First-principles data

## MnCu3 (Cmmm), -1.5% [010] uniaxial strain
DFT (PBEsol) results
remark: not the ground state
lattice constant a: 5.201 Å
lattice constant b: 7.044 Å
lattice constant c: 2.600 Å
density: 8.562 g/cm³
mean distance to the nearest neighbour: 2.546 Å
shortest distance from Cu to its first shell of neighbours: 2.546 Å